Formula  Space group  Case  Method  Result
KNaTl$_{2}$Si$_{2}$  P4mm  -  PET-OMat-S (machine-learned potential)  mean atomic volume 29.2 A^3/atom
TaTiN  P4/nmm  -  MACE-MPA-0 (machine-learned potential)  mean atomic volume 12.7 A^3/atom
Mg$_{2}$GaSbN$_{4}$  Pmn2$_{1}$  -  r²SCAN+D3(BJ)  calculated band-gap energy 1.86 eV
YSc$_{2}$InN$_{4}$  I4/mmm  -1% uniaxial deformation along [110]  GW (G0W0@PBEsol)  calculated minimum vertical band gap 1.645 eV
magnesium hexafluorostannate (MgSnF$_{6}$)  Fm$\bar{3}$m  at 8 gigapascals  LC-ωPBE  calculated minimum vertical band gap 14.04 eV
Cs$_{2}$AuAs  Cmcm  at 8 gigapascals  MACE-MPA-0 (machine-learned potential)  mean atomic volume 29.3 A^3/atom
Zn$_{2}$TiGeO$_{6}$  R3  -  DFT-r2SCAN  electron effective mass 1.75 m_e
YZrAl$_{6}$  P$\bar{6}$m2  -  PET-OMat-S (machine-learned potential)  E$_{f}$ -0.41 eV atom⁻¹